Computed values

According to PBEsol, NiAu4 (I4/m) has an E_form of 0.05 eV atom⁻¹.
As measured, CdTe (F-43m) has a formation enthalpy of -23.5 kcal/mol (298 K). According to PBEsol, CdTe (P4_2/mnm) has an E_form of -0.33 eV atom⁻¹.
At the PBEsol level, In4Cu4BiSb3 (P-43m) shows an E_form of 0.04 eV atom⁻¹.
At the HSE06 level, In7P6As (R3m) shows an E_form of -0.33 eV atom⁻¹.
According to WC, Ti3W (Cmcm) (remark: doubtful: it includes the strain energy of another functional's geometry) has an E_form of 0.03 eV atom⁻¹.
According to HSE06, Fe2Pt5Ni3 (P4/mmm) (remark: doubtful: it includes the strain energy of another functional's geometry) has an E_form of -0.41 eV atom⁻¹.
At the r2SCAN+D3(BJ)-ATM level, ScPoBr (Pmmn) shows an E_form of -1.57 eV atom⁻¹.
According to mBEEF, a 2D slab of CaBi2O4 (R-3m) (1 layer) (remark: doubtful: it includes the strain energy of another functional's geometry) has an E_form of -1.82 eV atom⁻¹.
According to SevenNet-l3i5 (machine-learned potential), InAu3Sn (Pmmn) has an E_form of -0.17 eV atom⁻¹.
According to rMS-RPBEl, a 2D slab of Ta2Se (P4/nmm) (1 layer) (remark: doubtful: it includes the strain energy of another functional's geometry) has an E_form of -0.41 eV atom⁻¹.
According to PBEsol, Rb2PdSSe (Cm) has an E_form of -0.90 eV atom⁻¹.
According to HSE06, Cu4PdO8 (F-43m) (remark: doubtful) has an E_form of -0.04 eV atom⁻¹.